{"compound": "PtSSe (Se-Pt-S from the bottom) on PtS2 bilayer sliding from AbC AbC to AbC BcA stacking", "system": "stacking written from the bottom layer up, anion sites capitalized, lattice mismatch fully accommodated by strain", "method": "DFT (LDA)", "remark": "not checked against measurements", "τ_max for interlayer sliding out of AbC AbC stacking [MPa]": 1729}
{"compound": "SnSSe (Se-Sn-S from the bottom) on HfSe2 bilayer sliding from AbC AcB to AbC BaC stacking", "system": "stacking written from the bottom layer up, anion sites capitalized, lattice mismatch fully accommodated by strain", "method": "DFT (LDA)", "remark": "not checked against measurements", "maximum restoring shear stress for interlayer sliding away from AbC AcB stacking [MPa]": 483}
{"compound": "bilayer of GaSe-type Ga2SSe (S-Ga-Ga-Se from the bottom) sliding from AbbA BccB to AbbA CaaC stacking", "system": "bottom-up stacking notation, uppercase anions", "method": "r2SCAN+rVV10", "remark": "not checked against measurements; the shear stress is rough", "peak interlayer shear stress (out of AbbA BccB stacking) [MPa]": 285}
{"compound": "bilayer of GaSe-type GaInS2 (S-Ga-In-S from the bottom) on PtSe2 sliding from AbC AccA to AbC BaaB stacking", "system": "stacking written from the bottom layer up, anion sites capitalized, lattice mismatch fully accommodated by strain", "method": "r2SCAN+rVV10", "remark": "not checked against measurements; the shear stress is rough", "peak interlayer shear stress (out of AbC BaaB stacking) [MPa]": 380}
{"compound": "bilayer of GaSe-type GaInS2 (S-Ga-In-S from the bottom) sliding from AbbA BaaB to AbbA CbbC stacking", "system": "bottom-up stacking notation, uppercase anions", "method": "r2SCAN+rVV10", "remark": "not checked against measurements; the shear stress is rough", "peak interlayer shear stress (out of AbbA BaaB stacking) [MPa]": 315}
{"compound": "bilayer of MoSiGeN4 (N-Si-N-Mo-N-Ge-N from the bottom) on WSi2N4 sliding from AbBcBbA BcCaCcB to AbBcBbA CaAbAaC stacking", "system": "stacking written from the bottom layer up, anion sites capitalized, lattice mismatch fully accommodated by strain", "method": "DFT (LDA)", "remark": "not checked against measurements", "peak interlayer shear stress (out of AbBcBbA BcCaCcB stacking) [MPa]": 443}
{"compound": "stack of two antiparallel PtS2 monolayers slipping from the AbC AcB to the AbC BaC stacking sequence", "system": "biaxial strain of -4%, stacking sequence read from the bottom up, capital letters denote anions", "method": "rev-vdW-DF2", "remark": "not checked against measurements", "τ_max for interlayer sliding [MPa]": 488}
{"compound": "bilayer of GaSe-type Ga2SSe (Se-Ga-Ga-S from the bottom) on PtSe2 sliding from AbC AccA to AbC BaaB stacking", "system": "stacking written from the bottom layer up, anion sites capitalized, lattice mismatch fully accommodated by strain", "method": "r2SCAN+rVV10", "remark": "not checked against measurements; the shear stress is rough", "peak interlayer shear stress (out of AbC BaaB stacking) [MPa]": 352}
{"compound": "untwisted (0°) bilayer GaS under in-plane interlayer translation from AbbA BccB to AbbA CaaC", "system": "bottom-up stacking notation, uppercase anions", "method": "optB86b-vdW", "remark": "not checked against measurements", "τ_max for interlayer sliding [MPa]": 294}
{"compound": "ZrSSe (Se-Zr-S from the bottom) on SnSe2 bilayer sliding from AbC AbC to AbC BcA stacking", "system": "stacking written from the bottom layer up, anion sites capitalized, lattice mismatch fully accommodated by strain", "method": "DFT (LDA)", "remark": "not checked against measurements", "τ_max for interlayer sliding out of AbC AbC stacking [MPa]": 527}